Calculations on IrPd3Sc4 (space group P4/mmm) with r2SCAN+SOC yield a ΔE_f of -0.98 eV per atom. With SevenNet-0 (machine-learned potential), we obtain for Al3GaLa4O12 (space group P-1) a ΔE_f of -3.18 eV per atom.